Calculated properties

Task: estimate the rSCAN result for Sb substituting for Cd in CdH2O2 (space group P-3m1) (1 in 9) (remark: doubtful: it includes the strain energy of another functional's geometry).
Answer: substitution energy 2.21 eV

Task: estimate the PBEsol result for the (11-20) surface of AgCrSeTe (space group R3m) (6.5 Å film).
Answer: largest spin moment on one atom 3.270 μB

Task: estimate the HSE06 result for a 2D sheet of chromium(III) chloride.
Answer: net moment 0.75 μB per atom

Q: What does PBEsol give for the (110) surface of cubic BAs (space group F-43m) (6.8 Å film)?
A: The surface energy is 1.68 J/m².

Q: What does r²SCAN give for the (100) surface of LaCu2Si2 (space group No. 139) (thickness t = 8.2 Å)?
A: The density of states within about 0.2 eV of the Fermi level is 0.444 states/eV per atom.

Q: What does PBEsol give for InGaAl2Sb4 (space group No. 121)?
A: The bulk modulus is 51 GPa.

Task: estimate the PBEsol result for nickel monoaluminide (space group No. 12).
Answer: energy of formation -0.45 eV per atom
Experimentally, NiAl (β′, Pm-3m) has a formation enthalpy of -118 kJ/mol, or -0.611 eV/atom (298 K).

Q: What does SevenNet-l3i5 (machine-learned potential) give for ordered TaAs0.5P0.5 (space group No. 44)?
A: The shear modulus (Hill average) is 88.06 GPa and the Young's modulus (Hill average) is 228.0 GPa.

Q: What does r2SCAN+D3(BJ)-ATM give for Hf3TaNb2N6 (space group No. 156)?
A: The density of states within about 0.4 eV of the Fermi level is 0.287 states/eV per atom.

Task: estimate the r²SCAN result for the (11-20) surface of InGaPSb (space group No. 156) (thickness t = 8.5 Å) (remark: doubtful: it includes the strain energy of another functional's geometry).
Answer: surface energy 0.25 J/m²

Q: What does r²SCAN give for PdIr3Co12 (space group No. 187)?
A: The net moment is 1.47 μB per atom.

Q: What does SevenNet-l3i5 (machine-learned potential) give for the (100) surface of InGaAl2N4 (space group No. 82) (thickness t = 4.6 Å)?
A: The surface energy is 1.95 J/m².